DFT results

Formula & Symmetry & Case & Method & Remark & Principal ¹¹⁵In hyperfine value (smallest in size) [MHz] & Principal ¹¹⁵In hyperfine value (middle in size) [MHz] & Principal ¹¹⁵In hyperfine value (largest in size) [MHz] \\
\hline
bixbyite In$_2$O$_3$ & #206 & Rh$_{\mathrm{In}}$ center, charge +1, spin 1/2, on the In site with 6 O at a mean 2.18 Å, about Ci symmetry, nucleus: In with 6 O at 2.13 to 2.27 Å, 3.34 Å from the atom with the most spin, mean of 2 alike & HSE06 & the isotropic part lacks core polarization & -13.0 & -14.1 & -14.5 \\